{"formula": "GaFe3O4F4", "sg": "Pm", "xc": "r2SCAN+U", "formation energy per atom [eV per atom]": -2.20}
{"formula": "Cu3K2O4", "sg": "C2/m", "xc": "r2SCANh", "formation energy per atom [eV per atom]": -0.96}
{"formula": "W2B", "sg": "Fddd", "xc": "r²SCAN", "formation energy per atom [eV per atom]": -0.26, "observed": "W2B (tetragonal, I4/mcm): formation enthalpy = -66.9 kJ/mol (298 K)"}
{"formula": "In3O5", "sg": "Cmcm", "xc": "r²SCAN", "formation energy per atom [eV per atom]": -1.51}
{"formula": "CoMgSe3", "sg": "C2/m", "xc": "r2SCAN+rVV10", "formation energy per atom [eV per atom]": -0.67}
{"formula": "NbIn2O5", "sg": "Pc", "xc": "r²SCAN", "formation energy per atom [eV per atom]": -2.20}
{"formula": "Fe12MgLi11Se12S12", "sg": "P1", "xc": "r2SCAN+rVV10", "formation energy per atom [eV per atom]": -0.85}
{"formula": "Sc3NbFe4Co2Be2", "sg": "Cm", "xc": "BEEF-vdW", "formation energy per atom [eV per atom]": -0.24}
{"formula": "TlCuFe2Se2S2", "sg": "C2/m", "xc": "r²SCAN", "formation energy per atom [eV per atom]": -0.44}
{"formula": "Au2AgGa", "sg": "Pmc21", "xc": "GGA-PBEsol", "formation energy per atom [eV per atom]": -0.14}
{"formula": "Nb4RuBa3O14F", "sg": "P4bm", "xc": "r²SCAN", "formation energy per atom [eV per atom]": -2.92}
{"formula": "BiSbF", "sg": "P1", "xc": "r2SCAN+rVV10", "formation energy per atom [eV per atom]": -1.15}
{"formula": "Ca3CSe", "sg": "Cm", "xc": "r²SCAN", "formation energy per atom [eV per atom]": -0.94}
{"formula": "CrMnF7", "sg": "C2", "xc": "r2SCAN+U+rVV10", "formation energy per atom [eV per atom]": -2.68}
{"formula": "Zr3Ag2B4", "sg": "R-3m", "xc": "r²SCAN", "formation energy per atom [eV per atom]": -0.68}
{"formula": "Co3Mo4Si5", "sg": "Amm2", "xc": "r²SCAN", "formation energy per atom [eV per atom]": -0.38}